the aqueous oxidation of the Si-H bond of Si(OH)-H on an edge of a ten-atom cage cut from silicon and capped with H, as on a (100) face (a cluster model of silicon) by H2O2, 3 further explicit waters, etchant at 1 mol/L, multistep oxidation by B3LYP-D4/C-PCM (remark: this method missed its lab check) -> Gibbs energy rise at 25 °C (between the two points that set ωB97M-V's barrier) 113.0 kJ/mol
Ir–Bi pair (neutral atoms, isolated), head-on approach along the lowest potential curve found, at the stated c.m. energy by scalar-relativistic LDA (remark: not checked against measurements) -> distance of closest approach (at 300 eV) 1.053 Å, distance of closest approach (at 1000 eV) 0.800 Å, distance of closest approach (at 3000 eV) 0.601 Å
ZrO2:Y (tetragonal P42/nmc, 6.25 cat.% Y, compensating V_O at 1.56% of O sites, dopants sequentially filling adjacent cation planes ⊥ polar-phase c axis), relaxed lattice, Zr30Y2O63 simulation cell by r2SCAN (remark: the same calculation in r2SCAN+rVV10 missed its lab check) -> mean static permittivity (at fixed strain) 46.5, lowest principal static permittivity (at fixed strain) 20.4, middle principal static permittivity (at fixed strain) 57.9, highest principal static permittivity (at fixed strain) 61.2
a-Si3N4 slab terminated by NH2 (4.3 nm⁻²) and NH (4.3 nm⁻²), Mo(CO)6 adsorbed on a full inhibitor layer of acetic acid (bound by AcOH + NH2* → C2H3O2* + NH3; 4.3 per nm²), less one molecule per cell,, cell footprint 1.16 nm² by r2SCAN+rVV10 (remark: one patch of a glass that a learned potential made; the slab has a lower form) -> shortest distance from the molecule's O to the surface's H 2.58 Å, height of the precursor's Mo above the undisturbed layer's top heavy atom 1.0 Å, net Bader charge of the adsorbed molecule -0.03 e
gas-phase dissociative ionization e⁻ + Ir(MeCp)(CO)2 → Ir(CO)2 + MeCp⁺ + 2 e⁻ by r2SCAN-D4//ωB97X-D3(BJ) (remark: not checked against measurements; a ground state's spin is unsure) -> thermochemical threshold energy at 0 K 11.88 eV
LaAuSb2 (P4/nmm), r²SCAN geometry by LAK + Boltzmann transport with a constant mean free path (remark: the same calculation in r2SCAN missed its lab check; without dispersion, so weakly bound layers or chains may lie too far apart; the mean Hall coefficient's sign depends on the scattering that is assumed; so anisotropic that a polycrystal's value can lie far from the mean) -> ordinary weak-field Hall coefficient at 295 K (negative if electron-like) (field along a) 2.88 ×10⁻¹⁰ m³/C, ordinary weak-field Hall coefficient at 295 K (negative if electron-like) (field along c) 3.69 ×10⁻¹⁰ m³/C, ordinary weak-field Hall coefficient at 295 K (negative if electron-like) (averaged over directions) 3.15 ×10⁻¹⁰ m³/C
first-order saddle point on the gas-phase addition pathway from RuOF4 + HCl to Ru(OH)ClF4, along the triplet reaction path by ωB97X-D3(BJ) (remark: spin-contaminated) -> H-Cl distance (breaking bond) 1.47 Å, H-Cl Mayer bond order (breaking bond) 0.61, Ru-Cl distance (forming bond) 2.43 Å, Ru-Cl Mayer bond order (forming bond) 0.69, H-O distance (forming bond) 1.38 Å, H-O Mayer bond order (forming bond) 0.29
Mo-terminated A15 Mo3Al(001) / 2.7 O atoms per nm² / AlMo2-terminated A15 Mo3Al(001) junction, layers listed bottom to top, close-packed directions aligned by r2SCAN (remark: an idealized interface) -> mean Bader charge of the interlayer's O atoms -1.43 e, shortest O-Al distance 1.76 Å, shortest O-Mo distance 1.99 Å
solid In(iPr-guan)(NMe2)2, molecular solid in P21/c, primitive cell of 4 formula units, assumed to pack like the corresponding gallium compound by r2SCAN-D4//rev-vdW-DF2 (remark: the same calculation in rev-vdW-DF2 missed its lab check on differences between like compounds; the real compound may be bridged, and far less volatile) -> static sublimation energy (no vibrations) 107.6 kJ/mol, sublimation enthalpy at 298 K (estimated as the static energy minus 2RT) 102.7 kJ/mol, D4 dispersion part of the static sublimation energy 68.8 kJ/mol
gaseous ZnEt2(NMe3), name: diethyl(trimethylamine)zinc by ωB97X-D3(BJ) -> Zn-C distance (center to ligand) 1.983 Å, Zn-N distance 2.294 Å, C-Zn-C angle 155 degrees, C-Zn-N angle 102 degrees
Nb at the Mo(110)/bcc Ta(110) coincidence interface, most stable site, 1 solute atom per 0.63 nm² of interface area, commensurate at 9:8 surface cells, rotation 19.5°, ε(Ta) = 1.1% and 1.1% by r2SCAN (remark: an idealized interface, with no sites tried inside the Ta; an atom of the conductor has entered the other material) -> shortest Nb-Mo distance from the solute 2.73 Å, Bader charge of the Nb solute 0.68 e, Hirshfeld magnetic moment of the Nb solute 0.00 μB, Voronoi volume of the Nb solute 15.8 Å³
clean (100) surface of TiN, reaction MoOF4 → MoOF3* + F* at a full inhibitor layer of butanethiol (bound by BuSH → C4H9S* + ½ H2; 5.6 per nm²), less one molecule per cell,, at a gas pressure of 10 Pa, in a 1.78 nm² simulation cell by transition-state theory on r2SCAN+rVV10 (remark: not checked against measurements; from a constrained structure, not a true saddle; the adsorbed precursor is ionized, so this holds only at about one per cell; the inhibitors move aside, over an unknown barrier; the product can fall back, so it assumes a further step that takes 1 s; the reference layer relaxed to a lower form; the top may be a constrained point on the way into the layer; with estimated vibrations) -> log10 of the net rate per site in s⁻¹, ignoring competing reactions (250 °C) 4.2, log10 of the net rate per site in s⁻¹, ignoring competing reactions (400 °C) 2.8, log10 of the net rate per site in s⁻¹, ignoring competing reactions (550 °C) -0.3
a single Cu adatom on one layer of pseudomorphic Pt on Ir(111) by r2SCAN+rVV10 (remark: the added element's arrangement is assumed) -> distance to the nearest Pt atom (at the easiest hop's saddle) 2.43 Å, height above the clean surface's outermost atom (at the easiest hop's saddle) 1.96 Å, Bader charge (at the easiest hop's saddle) 0.36 e, magnitude of its Hirshfeld spin moment (at the easiest hop's saddle) 0.00 μB
α-alumina (R-3c), hafnium-for-aluminum substitution (Hf_Al), charge 0, spin 1/2, about C3 symmetry, nucleus: Al with 6 O at 1.82 to 1.99 Å, 2.91 Å from the atom with the most spin, mean of 3 alike by DD-PBE0 on HSE06 geometries (remark: the isotropic part lacks core polarization) -> isotropic ²⁷Al hyperfine coupling a 9.65 MHz, axial ²⁷Al hyperfine coupling b (A∥ = a + 2b) 0.49 MHz
gaseous (SiH2O)3, name: cyclotrisiloxane by r2SCAN-D4//ωB97X-D3(BJ) (remark: this method's mean absolute error is over its lab check's limit) -> vertical ionization energy 9.83 eV
isolated Hg⁰–Hg⁰ atom pair, best candidate found for the electronic ground state by scalar-relativistic r2SCAN -> highest occupied orbital energy (1 Å apart) -7.23 eV, highest occupied orbital energy (1.1 Å apart) -5.97 eV, highest occupied orbital energy (1.2 Å apart) -6.04 eV, highest occupied orbital energy (1.3 Å apart) -5.10 eV, highest occupied orbital energy (1.4 Å apart) -4.35 eV, highest occupied orbital energy (1.5 Å apart) -4.02 eV
CH3 adsorbed on hydroxylated monoclinic HfO2(-111), with 2.3 terminal OH and 2.3 bridging OH per nm², coverage 0.76 per nm², intact by r2SCAN+rVV10 -> deformation energy of the surface 0.04 eV, deformation energy of the adsorbate 0.01 eV, interaction energy of the deformed adsorbate and surface -0.56 eV, nonlocal dispersion term of the adsorption energy -0.16 eV, zero-point energy change on adsorption 0.08 eV, highest harmonic wavenumber of the adsorbate 3260 cm-1
Ag (silver) (Fm-3m), [110] tensile deformation with full transverse and shear relaxation by r2SCAN -> distance between the Ag-Ag neighbours that the load stretches most (at 7.5% tensile strain) 3.121 Å, distance between the Ag-Ag neighbours that the load stretches most (at 8.8% tensile strain) 3.157 Å, distance between the Ag-Ag neighbours that the load stretches most (at 10% tensile strain) 3.194 Å
bare Ru(0001) slab, I atom (bonded to C, and to 3 Ru of the surface) of intact adsorbed EtI, surface coverage 0.99 nm⁻² by RPBE ΔSCF on r2SCAN+rVV10 geometries (remark: its lab check passed, but had no case like this; at best metastable, as a reacted form is lower) -> core-level I 3d5/2 binding energy (from the Fermi level, calibrated to one measured line) 620.64 eV
clean Si(001)-2×1 with a single C atom immediately beneath the site, reaction AsH3(g) → AsH2* + H* (dissociative adsorption) at the two atoms of one dimer (bare Si and bare Si), cell cross-section 2.36 nm² parallel to the surface by r2SCAN+rVV10 (remark: this method missed its lab check on barriers) -> activation barrier (from the adsorbed state) 0.49 eV, transition-state energy (relative to the separated reactants) -0.33 eV, reverse barrier 2.34 eV
CH3CH2CH2(ads) on Al-terminated CuAl2(001), θ phase by r2SCAN+rVV10//rev-vdW-DF2 (remark: the same calculation in rev-vdW-DF2 missed its lab check) -> formation energy (against CH4(g) and H2(g)) 1.67 eV
amorphous oxide with a metal composition of In:Ga:Zn = 3:1:1, O atom (bonded to 3 In and 1 Ga; to 2 In and 1 Ga without the defect; 3.31 Å from the defect) at an O vacancy holding two H (charge +2; as one H on metal and a hydroxyl; the missing O was bonded to 3 In and 1 Ga; nearest metals Ga at 1.7 Å, In at 2.3 Å, In at 2.6 Å, In at 2.9 Å and In at 3.3 Å) by r2SCAN (remark: such values missed their lab check; a learned potential made the glass) -> quadrupole coupling C_Q of ¹⁷O 3.10 MHz, field-gradient asymmetry η 0.18
InGaZnO4 (P2/m), Al on Zn's site next to interstitial O, Ga and Zn ordered in rows, charge 0, spin 1/2, about C1 symmetry, nucleus: Ga with 4 O at 1.82 to 1.91 Å, 3.43 Å from the atom with the most spin by PBEsol on HSE06 geometries (remark: this charge is never the stable one; the isotropic part lacks core polarization) -> isotropic ⁶⁹Ga hyperfine coupling a -31.9 MHz, axial ⁶⁹Ga hyperfine coupling b (A∥ = a + 2b) 3.64 MHz
the reaction SiICH2CHCH2* → CH2CHCH2* + SiI* on Ni-terminated δ-Ni2Si(100) (axes b < a < c) by optB88-vdW//rev-vdW-DF2 (remark: not checked against measurements; a bond is so stretched that an adsorbate may be little more than its pieces) -> reaction energy (each species adsorbed separately) 0.13 eV
H diffusing outward at the Pd(100) surface, 1.6 H atoms/nm², from the lowest-energy site at a depth of 2.15–4.3 Å to the lowest-energy site within 2.15 Å below the surface by rev-vdW-DF2 -> overall barrier (without zero-point energy) 0.15 eV, zero-point correction to the barrier 0.1 eV, rate prefactor (300 °C) 2.2e+12 s⁻¹
the reaction CH3C* → CH3* + C* on Al-terminated Al3Ta(110) by optB88-vdW//rev-vdW-DF2 (remark: not checked against measurements) -> reaction energy (each species adsorbed separately) 0.80 eV
amorphous oxide with a metal composition of In:Ga:Zn = 1:1:4, Ga atom (neighbours O at 1.83, 1.85, 1.85 and 1.87 Å; nearest metal In at 2.86 Å; 3.19 Å from the defect) at interstitial H (charge 0; as H on metal; nearest metals Zn at 1.7 Å, Zn at 1.8 Å, Ga at 3.1 Å, Ga at 3.2 Å and Zn at 3.7 Å) by HSE06 on r2SCAN geometries (remark: a learned potential made the glass; the structure isn't a minimum in HSE06; this form is never the stable one in HSE06) -> net s spin on the atom (in its PAW sphere) -0.002 electrons, net p spin on the atom (in its PAW sphere) -0.003 electrons, net d spin on the atom (in its PAW sphere) 0.003 electrons
Co substituting for Si at the coincidence interface of Si-terminated CoSi2(111) with N-terminated WC-type TaN(0001), substituting for Si 2.5 Å from the interface plane, one antisite atom per 0.86 nm², matched at 7:12 surface cells, rotated by 10.9°, TaN strained by -2.2% and -2.2% by r2SCAN (remark: not checked against measurements; an idealized interface, with no sites tried inside the TaN; a lower structure may exist; the clean interface may be only metastable) -> segregation energy from a substitutional site in bulk CoSi2 (negative if bound) -0.45 eV
amorphous oxide with a metal composition of In:Ga:Zn = 5:1:3, In atom (bonded to 5 O and 1 H; to 6 O without the defect; 2.22 Å from the defect) at an O vacancy holding one H (charge +1; as H on metal; the missing O was bonded to 3 In and 1 Ga; nearest metals Ga at 1.8 Å, In at 2.2 Å, In at 2.3 Å, In at 2.3 Å and In at 3.4 Å) by r2SCAN (remark: such values missed their lab check, which had only other elements; a learned potential made the glass) -> quadrupole coupling C_Q of ¹¹⁵In 260 MHz, field-gradient asymmetry η 0.75
amorphous hydrogenated silicon nitride (SiN:H) with 20 atomic percent hydrogen (simulation cell Si44N62H26), one triplet O2 molecule by PBE0-D3(BJ) on r2SCAN+rVV10 geometries (remark: not checked against measurements; the glass is a bond-switching model; the search can miss sites where the gas takes an electron or reacts) -> solution energy at the lowest site (from the free gas, negative if bound, median over 5 cells) 0.07 eV
reaction 1.321 TaSi2(s) + TaF5(g) → 0.4643 Ta5Si3(s) + 5/4 SiF4(g) by RPBE//rev-vdW-DF2 (remark: this method missed its lab check, putting depositions too far uphill) -> electronic reaction energy -0.99 eV, reaction free energy with each gas at 1 bar (200 °C) -0.98 eV, reaction free energy with each gas at 1 bar (300 °C) -0.98 eV, reaction free energy with each gas at 1 bar (400 °C) -0.98 eV
bare Cu(111) slab, C atom (bonded to N and 2 C; C-N 1.37 Å, C-C 1.40 to 1.41 Å) of intact adsorbed benzotriazole, surface coverage 1.14 nm⁻² by RPBE ΔSCF on r2SCAN+rVV10 geometries (remark: not checked against measurements) -> core-level C 1s binding-energy shift (relative to C bonded to N and 2 C in gaseous benzotriazole, 1.38, 1.40 and 1.41 Å from its heavy neighbours, after adding the adsorbate-free surface's work function) -0.73 eV